{"compound": "gas-phase proton-transfer reaction Ti(CH3O)3F + CH3OH → Ti(CH3O)4 + HF", "method": "PBE0-D3(BJ)//ωB97X-D3(BJ)", "remark": "the same calculation in ωB97M-V missed its lab check on activation energies; the saddle lies below the separated products", "enthalpic barrier at 298 K from infinitely separated reactants along the singlet reaction path [kJ/mol]": 15.5}
{"compound": "gas-phase silylation reaction YCl3 + Si2Cl6 → Y(SiCl3)Cl2 + SiCl4", "method": "PW6B95-D3(BJ)//ωB97X-D3(BJ)", "remark": "not checked against measurements; the saddle lies below the separated products", "enthalpic barrier at 298 K from infinitely separated reactants along the singlet reaction path [kJ/mol]": 39.6}
{"compound": "gas-phase ligand exchange Rh(hfac)(CO)2 + SiH2I2 → RhI(CO)2 + SiH2IOC(CF3)(CHC(CF3)(O))", "system": "hfac: hexafluoroacetylacetonate", "method": "r2SCAN-D4//ωB97X-D3(BJ)", "remark": "not checked against measurements; the saddle lies below the separated products", "enthalpic barrier at 298 K from infinitely separated reactants along the singlet reaction path [kJ/mol]": 74.5}
{"compound": "the gas-phase protolysis Nb(N(CH3)2)5 + CH3CH(CH3)OH → Nb(CH3CH(CH3)O)(N(CH3)2)4 + HN(CH3)2", "method": "ωB97M-V//ωB97X-D3(BJ)", "remark": "this method missed its lab check on activation energies", "enthalpic barrier at 298 K from infinitely separated reactants along the singlet reaction path [kJ/mol]": -21.4}
{"compound": "the gas-phase ligand exchange SiH2ClCH3 + Al(CH3)3 → SiH2(CH3)2 + Al(CH3)2Cl", "method": "PBE0-D3(BJ)//ωB97X-D3(BJ)", "remark": "not checked against measurements", "enthalpic barrier at 298 K from infinitely separated reactants along the singlet reaction path [kJ/mol]": 63.9}
{"compound": "MoBr4 + SiH(CH3)3 → MoHBr3 + SiBr(CH3)3 (gas-phase ligand exchange)", "method": "r2SCAN-D4//ωB97X-D3(BJ)", "remark": "not checked against measurements", "activation enthalpy ΔH‡ at 298 K for the triplet pathway from isolated reactants [kJ/mol]": 68.6}
{"compound": "the gas-phase protolysis Ti(NH2)Cl3 + NH3 → Ti(NH2)2Cl2 + HCl", "method": "ωB97M-V//ωB97X-D3(BJ)", "remark": "this method missed its lab check on activation energies; the saddle lies below the separated products", "enthalpic barrier at 298 K from infinitely separated reactants along the singlet reaction path [kJ/mol]": 57.3}
{"compound": "gas-phase protolysis Hf(N(CH3)2)3Cp + CH3OH → Hf(N(CH3)2)2(CH3O)Cp + HN(CH3)2", "method": "PW6B95-D3(BJ)//ωB97X-D3(BJ)", "remark": "the same calculation in ωB97M-V missed its lab check on activation energies; a lower saddle may exist", "enthalpic barrier at 298 K from infinitely separated reactants along the singlet reaction path [kJ/mol]": -21.2}